DFT results

We ran r2SCAN+rVV10 on clean CoSi<sub>2</sub>(111) (Si-Co-Si trilayer at the surface) after uptake of 0.9 Cl/nm² (surface area of 1.10 nm² per cell) (remark: from a provisional projection) and found that its mean Co–Cl ICOHP for added Cl bonded to 1 Co and 1 Si is -1.22 eV, its mean Cl–Co ICOBI bond order of added Cl atoms bonded to 1 Co and 1 Si is 0.20, its mean Cl-Si ICOHP for added Cl bonded to 1 Co and 1 Si is -5.52 eV and its average Cl–Si bond order (ICOBI) for added Cl coordinated to 1 Co and 1 Si is 0.67.